monoclinic Cr$_{6}$C$_{3}$N (C2/m, monoclinic) by DFT (r2SCAN) => unscreened plasma frequency 1.76 eV, root-mean-square Fermi velocity 1.48 ×10⁵ m/s, ρλ 26.1 ×10⁻¹⁶ Ω m², smallest intraband plasma frequency 1.61 eV, ħω_p (max) 1.86 eV, ρλ along the most favorable axis 23.0 ×10⁻¹⁶ Ω m²
Ca2Ni3P4 (P-4m2) by DFT (r2SCAN) => unscreened plasma frequency 3.95 eV, root-mean-square Fermi velocity 4.53 ×10⁵ m/s, ρλ 14.7 ×10⁻¹⁶ Ω m², smallest intraband plasma frequency 3.57 eV, ħω_p (max) 4.13 eV, ρλ along the most favorable axis 13.1 ×10⁻¹⁶ Ω m²
Ca3Cu3Ge (C2/m) by DFT (r2SCAN) => unscreened plasma frequency 3.12 eV, root-mean-square Fermi velocity 4.26 ×10⁵ m/s, ρλ 23.3 ×10⁻¹⁶ Ω m², smallest intraband plasma frequency 1.80 eV, ħω_p (max) 3.83 eV, ρλ along the most favorable axis 15.0 ×10⁻¹⁶ Ω m²
orthorhombic Ru$_{6}$V$_{5}$Ta (Cmmm, orthorhombic) by DFT (r2SCAN) => unscreened plasma frequency 4.32 eV, root-mean-square Fermi velocity 3.10 ×10⁵ m/s, ρλ 9.70 ×10⁻¹⁶ Ω m², smallest intraband plasma frequency 4.10 eV, ħω_p (max) 4.49 eV, ρλ along the most favorable axis 8.82 ×10⁻¹⁶ Ω m²